| Compound | Symmetry | Method | C_abs/V of a small sphere in water (400–700 nm) [μm²/μm³] | C_abs/V of a small sphere in water (700–1350 nm) [μm²/μm³] |
|---|---|---|---|---|
| Sr2PdZn3 | Fmmm | r2SCAN meta-GGA | 30 | 8.1 |
| Fe5GaAl2 | No. 139 | r2SCAN meta-GGA | 19 | 6.7 |